Simulation summary

Ge–O bond cleavage in Ge(OH)2F-OGe(OH)3 (a cluster model of GeO2) by OH⁻ in aqueous solution, 3 extra explicit H2O, [etchant] = 1 M, associative pathway by ωB97M-V/SMD//B3LYP-D4 (remark: this method missed its lab check) → Gibbs free energy of activation ΔG‡ at 25 °C for the greatest climb from the reactants or any previously reached minimum 57.6 kJ mol⁻¹, log10 of the Eyring rate constant per bond (s⁻¹) at 25 °C and 1 M etchant 2.7